Computed values

Task: estimate the HSE06 result for interstitial O near the interface of SiO2 on 4H-SiC(11-20) (0.8 Å into the amorphous SiO2 from interface 1, bonded to 2 Si at charge 0, bonded to 2 Si at charge -2) (remark: one site in one model; the defect moves or rebonds away from this site; its depth differs with its charge).
Answer: net spin moment (charge state -2) 0.00 μB, length of the O atom's shortest bond, to Si (charge state -2) 1.602 Å and intrinsic atomic orbital (IAO) charge of the O atom (charge state -2) -0.94 e

Q: What does HSE06 give for an O vacancy with added F near the interface of SiO2 on Si0.75Ge0.25(001) strained to Si (5.6 Å into the amorphous SiO2 from interface 1) (remark: one site in one model)?
A: The net spin moment (charge state 0) is 1 μB, the length of the F atom's shortest bond, to Si (charge state 0) is 1.584 Å, the intrinsic atomic orbital (IAO) charge of the F atom (charge state 0) is -0.53 e and the largest Hirshfeld spin of one atom, on Si (charge state 0) is 0.65 μB.

Task: estimate the HSE06 result for an O vacancy near the HfO₂/Ga-terminated GaAs(001) interface (1.1 Å into the amorphous HfO2 from interface 2, the lower cation-terminated (001) face of GaAs against HfO2, at a site bonded to 1 Ga + 2 Hf) (remark: one site in one model).
Answer: net spin moment (charge state 0) 0.00 μB and shortest distance across the vacancy, Ga-Hf (charge state 0) 3.18 Å

Q: What does HSE06 give for an H-containing O vacancy near the Al₂O₃ interface with the 4H-SiC(0001) face (d = 0.8 Å into a-Al₂O₃ from interface 1, 4H-SiC(0001) Si face / a-Al₂O₃) (remark: one site in one model; the passivant doesn't stay bonded at the defect)?
A: The net spin moment (charge state +3) is 0.00 μB, the length of the H atom's shortest bond, to O (charge state +3) is 0.975 Å and the intrinsic atomic orbital (IAO) charge of the H atom (charge state +3) is 0.41 e.

Q: What does HSE06 give for a Ge dangling bond (backed by two Ge and one O) with added O near the interface of GeO2 on Ge(001) (0.8 Å into the Ge from interface 1) (remark: one site in one model; the passivant also bonds to other atoms)?
A: The net spin moment (charge state +1) is 0.00 μB, the length of the O atom's shortest bond, to Ge (charge state +1) is 1.725 Å and the intrinsic atomic orbital (IAO) charge of the O atom (charge state +1) is -0.79 e.

Task: estimate the HSE06 result for C on Ga's site with added H near the interface of Si3N4 on the polar faces of GaN (in the GaN, 0.5 Å away from interface 1 with Si₃N₄, gallium face (0001)) (remark: one site in one model).
Answer: net spin moment (charge state 0) 0.00 μB

Task: estimate the HSE06 result for a silicon vacancy near the interface between SiO₂ and Si(001) in model 3 (7.6 Å into Si from interface 1, 4-fold Si-coordinated site) (remark: one site in one model).
Answer: net spin moment (charge state -2) 0.00 μB and shortest distance across the vacancy, Si-Si (charge state -2) 2.55 Å

Task: estimate the HSE06 result for interstitial O near the interface of amorphous SiO2 on amorphous InGaZnO4 (model 2) (5.2 Å into the amorphous InGaZnO4 from interface 2, bonded to 1 O at charge +2, bonded to 1 Si + 2 Zn at charge -2) (remark: one site in one model; its depth differs with its charge).
Answer: net spin moment (charge state +1) 1 μB, length of the O atom's shortest bond, to O (charge state +1) 1.295 Å, intrinsic atomic orbital (IAO) charge of the O atom (charge state +1) -0.22 e and largest Hirshfeld spin of one atom, on O (charge state +1) 0.58 μB

Task: estimate the HSE06 result for Ta_Al near the a-Al₂O₃/a-InGaZnO₄ interface (0.4 Å from interface 2 in a-Al₂O₃, coordinated by 4 O) (remark: one site in one model).
Answer: net spin moment (charge state +2) 0.00 μB, length of the Ta atom's shortest bond, to O (charge state +2) 1.875 Å and intrinsic atomic orbital (IAO) charge of the Ta atom (charge state +2) 1.82 e

Task: estimate the HSE06 result for V_O + N near the Al₂O₃/In₀.₅Ga₀.₅As(001) interface with cation termination (0.1 Å into the In₀.₅Ga₀.₅As from interface 1, its upper cation-terminated (001) face against Al₂O₃) (remark: one site in one model).
Answer: net spin moment (charge state +1) 0.00 μB, length of the N atom's shortest bond, to Ga (charge state +1) 1.831 Å and intrinsic atomic orbital (IAO) charge of the N atom (charge state +1) -0.88 e